compound	case	theory	remark	ΔE‡ relative to the separated reactants [eV]	activation barrier from the adsorbed state [eV]	ΔE_rxn (separated reactants → adsorbed products) [eV]
amorphous SiO2 with 4.1 OH/nm²	reaction [C4H9O3P]H* + RuO4 → [C4H9O3P]ORuO2(OH)* at a full inhibitor layer of butylphosphonic acid (bound by BuPO3H2 + OH* → PC4H10O3* + H2O; 3.4 per nm²), lateral cell area: 1.45 nm²	rev-vdW-DF2//r2SCAN+rVV10	not checked against measurements; one patch of a glass that a learned potential made; the slab has a lower form	0.65	1.19	-0.96